SevenNet-0 (machine-learned potential) gives a neutral B-on-Re antisite in hexagonal ReB2 (P63/mmc) (54-atom cell, Re-rich) an E_f of 5.65 eV.
PET-OMat-S (machine-learned potential) predicts that a neutral Pb interstitial in PbBr2 (P3m1) (36-atom cell, Br-rich) (remark: doubtful: it includes the strain energy of another functional's geometry) has an E_f of 4.91 eV.
PBE+D3(BJ) gives a neutral Ge-on-Si antisite in ordered Ge0.5Si0.5O2 (Cmmm, orthorhombic) (24-atom cell, chemical potentials of the pure elements) (remark: doubtful: it includes the strain energy of another functional's geometry) an E_f of 3.05 eV.
PBEsol predicts that a neutral Mg-on-Si antisite in SnMg2SiN4 (C2, monoclinic) (32-atom cell, chemical potentials of the pure elements) has an E_f of 5.73 eV.
LDA gives a neutral Al vacancy (next to 6 Al, 3 Cu and 2 Pt) in PtCuAl3 (P3m1) (under +2% of biaxial strain in the (0001) plane, 45-atom cell, from the pure elements) (remark: doubtful: it includes the strain energy of another functional's geometry) an E_f of 1.51 eV.
LDA gives a neutral Be vacancy in Be4Se3S (P-43m) (64-atom cell, from the pure elements) (remark: doubtful: it includes the strain energy of another functional's geometry) an E_f of 3.88 eV.
LAK predicts that a neutral As vacancy in Ga3AsSb2 (P3m1) (24-atom cell, from the pure elements) (remark: doubtful: it includes the strain energy of another functional's geometry) has an E_f of 2.96 eV.
PBE+D3(BJ) gives a neutral S vacancy in In2SeS (P-3m1) (under -1.5% of biaxial strain in the (0001) plane, 32-atom cell, from the pure elements) an E_f of 2.48 eV.
SevenNet-l3i5 (machine-learned potential) predicts that a neutral Se vacancy defect in a sheet of Sb2SeTe2 (35-atom cell, chemical potentials of the pure elements) has an E_f of 0.59 eV.
MACE-MPA-0+D3(BJ) (machine-learned potential) gives a neutral O vacancy (next to 4 Ca and 2 Cd) in CaCdO2 (P4/mmm) (32-atom cell, from the pure elements) an E_f of 5.22 eV.
SevenNet-l3i5 (machine-learned potential) gives a neutral O interstitial in Zr2Ga (I4/mcm) (24-atom cell, Zr-rich) an E_f of -2.23 eV.
PBEsol gives a neutral Al vacancy in wurtzite AlN (P63mc) (36-atom cell, N-rich) an E_f of 6.57 eV.
r2SCAN predicts that a neutral Ag-on-Zr antisite in AgZr (R-3m, rhombohedral) (Zr-rich case, periodic cell with 32 atoms) has an E_f of -0.43 eV.
PBE gives a neutral Ga vacancy defect in GaInS3 (R3c, rhombohedral) (30-atom cell, chemical potentials of the pure elements) an E_f of 4.49 eV.
PBE gives a neutral Ag vacancy defect in Al2CuAg (P2/m, monoclinic) (32-atom cell, chemical potentials of the pure elements) an E_f of 0.61 eV.
rSCAN gives a neutral Se-on-Te antisite in ordered Ag2Se0.5Te0.5 (Pc, monoclinic) (24-atom cell, chemical potentials of the pure elements) (remark: doubtful: it includes the strain energy of another functional's geometry) an E_f of -0.21 eV.
optB88-vdW gives a neutral W-on-Mo antisite (site 2 of 2) in ordered W0.25Mo0.75Te2 (Imm2, orthorhombic) (24-atom cell, chemical potentials of the pure elements) (remark: doubtful: it includes the strain energy of another functional's geometry) an E_f of 0.69 eV.
r2SCAN gives a neutral Sn vacancy defect in kesterite-type SnZnCu2S4 (32-atom cell, chemical potentials of the pure elements) an E_f of 3.41 eV.
PET-OMat-S (machine-learned potential) predicts that a neutral Sn vacancy defect (site 1 of 4) in SnSi2 (P3m1, trigonal) (Sn-rich case, periodic cell with 36 atoms) has an E_f of 2.50 eV.
PET-OMAD-S (machine-learned potential) gives a neutral Au interstitial in AuSn2Sb2 (P-1) (30-atom cell, from the pure elements) an E_f of 0.54 eV.
LDA gives a neutral N vacancy defect (site 2 of 4) in Sc4GaYN6 (P2/m, monoclinic) (24-atom cell, chemical potentials of the pure elements) (remark: doubtful: it includes the strain energy of another functional's geometry) an E_f of 4.74 eV.
r2SCAN+SOC predicts that the neutral Pb self-interstitial in Zr2PbMgS6 (Pm, monoclinic) (30-atom cell, chemical potentials of the pure elements) (remark: doubtful: it includes the strain energy of another functional's geometry) has an E_f of 0.50 eV.
PW91 predicts that a neutral Ti vacancy defect (next to 4 C and 2 N) in Ti2CN (P4/mmm, tetragonal) (32-atom cell, chemical potentials of the pure elements) (remark: doubtful: it includes the strain energy of another functional's geometry) has an E_f of 6.28 eV.
PBE predicts that a neutral P-on-Mo antisite in MoPO5 (P4/n, tetragonal) (28-atom cell, chemical potentials of the pure elements) (remark: doubtful: it includes the strain energy of another functional's geometry) has an E_f of 2.23 eV.